Calculated properties

crystal  symmetry  method  remark  ΔH$_{mix}$ relative to CaBi (P63/mmc) and PtBi (P63/mmc) [meV/atom]
CaPt$_{5}$Bi$_{6}$  R32  BEEF-vdW  doubtful: the cell and its end members may not have kept one structure  16.97